Within r2SCAN+rVV10, the band of the bend of SiH bonded to three Si (2 modes per cell) at the reacting site after the step Ge2H6(g) → Ge2H5* + H* (at the two atoms of one dimer (bare Si and bare Si)) on Si(001)-(2×1) slab with the remaining surface sites passivated by hydrogen (cell covering 2.4 square nanometres) (remark: not checked against measurements; the product may have lower forms) is found to have an infrared band strength per cell for out-of-plane polarisation of 1.8 km/mol.
The band of the Si-O stretch of OH bonded to Si (mixed with the motion of the slab's own bonds; bend of OH bonded to Si; 7 modes per cell) at the reacting site before the step Hf-O-H* + ZrCl4 → Hf-O-ZrCl3* + HCl (earlier: HfCl4 binds at O-H and loses Cl as HCl, then H2O replaces the grafted group's Cl with OH, releasing HCl (three times)) on α-cristobalite SiO2(101) with a single-silanol density of 4.9 nm⁻² (cell covering 1.6 square nanometres) was studied in DFT (PBEsol) (remark: not checked against measurements), where its infrared band strength per cell for out-of-plane polarisation equals 360 km/mol.
Within rev-vdW-DF2, the band of the rock of CH3 bonded to C (4 modes per cell) at the reacting site after the step Ru(dmbd)(CO)3 → Ru(dmbd)(CO)2* + CO* (dmbd = 2,3-dimethylbutadiene) on clean Mo(110) surface (cell covering 1.1 square nanometres) (remark: not checked against measurements; the product may have lower forms) is found to have an infrared band strength per cell for out-of-plane polarisation of 12 km/mol.
The band of the twist of NH2 bonded to Hf and Si (mixed with the wag of NH2 bonded to Hf and Si; the higher in wavenumber of 2 such; one mode per cell) at the reacting site before the step N-H* + N-Hf(NH2)3* → (N)2Hf(NH2)2* + NH3 (earlier: HfCl4 binds at N-H and loses Cl as HCl, then NH3 replaces the grafted group's Cl with NH2, releasing HCl (three times)) on β-Si3N4(0001) surface terminated with 6.0 NH2 and 6.0 NH per nm² (cell covering 1.5 square nanometres) was studied in rev-vdW-DF2 (remark: not checked against measurements), where its infrared band strength per cell for out-of-plane polarisation equals 1.7 km/mol.